Calculated properties

According to PET-OMat-S (machine-learned potential), Sr3AsClBr2 [P4/mmm] has an elastic constant C44 of 13.80 GPa, a Poisson's ratio (Hill average) of 0.237, a longitudinal speed of sound in a polycrystal of 3.939 km/s, a transverse speed of sound in a polycrystal of 2.314 km/s and an elastic Debye temperature of 234.1 K.
According to MACE-MPA-0 (machine-learned potential), cubic NaTlMnH₆ [F4̄3m] (remark: not the ground state) has a volume of 12.0 Å³/atom.